Crystal	System	Functional	Remark	Reaction threshold energy from thermochemistry at 0 K [eV]
F⁺ fragment ion production via e⁻ + IF2 → IF + F⁺ + 2e⁻ in the gas phase	-	CCSD(T)//ωB97X-D3(BJ)	not checked against measurements	19.36
gas-phase dissociative ionization e⁻ + AlMe(NMe2)2 → Al(NMe2)2⁺ + CH3 + 2 e⁻	-	ωB97M-V//ωB97X-D3(BJ)	not checked against measurements	9.89
gas-phase ion-pair formation e⁻ + RhCp(C4H6) → Rh(C4H6)⁺ + Cp⁻ + e⁻	ligand: butadiene	B2GP-PLYP-D3(BJ)//ωB97X-D3(BJ)	not checked against measurements	9.00
gas-phase dissociative electron attachment e⁻ + AlHPh → AlPh⁻ + H	-	ωB97M-V//ωB97X-D3(BJ)	not checked against measurements	1.70
gas-phase dissociative electron attachment e⁻ + Si(OH)2(OEt) → Si(OH)2 + OEt⁻	-	B2GP-PLYP-D3(BJ)//ωB97X-D3(BJ)	not checked against measurements	1.27
the gas-phase dissociative electron attachment e⁻ + CuCp(thf) → CuCp⁻ + THF	thf: tetrahydrofuran	r²SCAN-D4//ωB97X-D3(BJ)	not checked against measurements; a structure keeps a stray imaginary mode	0.25
gas-phase dissociative electron attachment e⁻ + InMe2(OH) → InMe2 + OH⁻	-	r²SCAN-D4//ωB97X-D3(BJ)	not checked against measurements	2.24
the gas-phase dissociative ionization e⁻ + SiH3(NEtMe) → SiH2(NEtMe) + H⁺ + 2 e⁻	-	CCSD(T)//ωB97X-D3(BJ)	not checked against measurements	17.39
the gas-phase ion-pair formation e⁻ + MnI2 → MnI⁺ + I⁻ + e⁻	-	CCSD(T)//ωB97X-D3(BJ)	not checked against measurements	7.88
the gas-phase dissociative ionization e⁻ + TeH(NMe2) → Te(NMe2) + H⁺ + 2 e⁻	-	B2GP-PLYP-D3(BJ)//ωB97X-D3(BJ)	not checked against measurements	15.98
gas-phase ion-pair formation e⁻ + ZrCl3(OEt) → ZrCl2(OEt)⁺ + Cl⁻ + e⁻	-	B2GP-PLYP-D3(BJ)//ωB97X-D3(BJ)	not checked against measurements	8.55
polar dissociation of an isolated WO2(NH2) molecule to WO2⁺ and NH2⁻ by electron impact	-	ωB97M-V//ωB97X-D3(BJ)	not checked against measurements	12.83